At the SCAN level, fcc Pt shows a theoretical band gap of 0.0 eV. Experimentally, Pt (Fm-3m) has a band gap of 0 eV (a metal, no gap).